Simulation summary

According to GGA-PBE, tetragonal Li6ZnO4 (P42/nmc, #137) (+1% biaxial strain parallel to (001)) has a ΔE vs. the undeformed cell of 0.888 meV/atom and a mean in-plane stress σ∥ (positive = tensile) of 1.936 GPa.
At the PET-OMat-S (machine-learned potential) level, monoclinic Al2GeSiO7 (Cm, #8) (-1.5% biaxial strain parallel to (001)) shows a ΔE vs. the undeformed cell of 3.865 meV/atom and a mean in-plane stress σ∥ (positive = tensile) of -3.914 GPa.
At the PBE+SOC level, trigonal RuVCN (P3m1, #156) (with the lattice vectors of RuMoCN) shows a near-Fermi-level density of states (DOS, window half-width ≈ 0.2 eV) of 0.664 states/eV per atom.
At the RPBE level, Na3OI (Pm-3m) (+2.4% biaxial strain in the (001) plane) shows a calculated smallest direct gap of 1.791 eV.
At the r²SCAN level, trigonal Cd2FeClBr5 (P3m1, #156) (with the lattice vectors of Mg2FeClBr5) shows a near-Fermi-level density of states (DOS, window half-width ≈ 0.2 eV) of 0.314 states/eV per atom, a spin polarization ratio near the Fermi energy of -100 % and a largest local spin magnetic moment μ_spin of 3.595 μB.
At the PBEsol+U level, tetragonal magnesium titanate (MgTiO3) (P4mm, #99) shows a calculated smallest direct gap of 3.590 eV. In experiments on MgTiO3 (geikielite, R-3), the band gap is 3.7 eV.
According to DFT-LDA, rhombohedral BiTiO3 (R3m, #160) has a near-Fermi-level density of states (DOS, window half-width ≈ 0.4 eV) of 0.555 states/eV per atom.
According to HSE, an ultrathin sheet of CaCdCl4 (in-plane uniaxial ε = +3%, ⊥ shortest lattice translation) has a calculated bandgap of 5.4 eV.
At the SevenNet-0 (machine-learned potential) level, Ge6Si5C (P3m1) shows a C44 of 34.16 GPa.
According to PET-OMat-S (machine-learned potential), hcp titanium (remark: without LO-TO splitting) has a highest phonon wavenumber at q = 0 (without LO–TO splitting) of 241 cm⁻¹.
According to GGA-PBE, trigonal CdAl2CSi (P3m1, #156) (at 3 GPa) has a volume of 17 Å3/atom.
At the r²SCAN level, Tl4PbTe3 (I4/mcm) (+2.25% biaxial strain in the (001) plane) shows a ΔE vs. the undeformed cell of 5.461 meV/atom and a mean in-plane stress σ∥ (positive = tensile) of 1.139 GPa.